With PBEsol on HSE06 geometries, we obtain for B on Si's site next to a vacancy of Si in diamond cubic Si (Fd-3m) (charge -1, spin 1, about C3v symmetry, nucleus: Si with 4 Si at 2.36 to 2.37 Å, 3.97 Å from the atom with the most spin, mean of 3 alike) (remark: the isotropic part lacks core polarization) a ²⁹Si isotropic hf coupling (A_xx + A_yy + A_zz)/3 of -9.85 MHz and a ²⁹Si anisotropic hyperfine parameter b (with A∥ = a + 2b) of -1.61 MHz.

With DD-PBE0 on HSE06 geometries, we obtain for the Fe interstitial in 4H-silicon carbide (4H polytype, charge -1, spin 1/2, about C1 symmetry, nucleus: Si with 4 C at 1.88 to 2.00 Å and 1 Fe at 2.22 Å, 2.22 Å from the atom with the most spin) (remark: the isotropic part lacks core polarization) a ²⁹Si isotropic hf coupling (A_xx + A_yy + A_zz)/3 of 6.47 MHz and a ²⁹Si anisotropic hyperfine parameter b (with A∥ = a + 2b) of -3.98 MHz.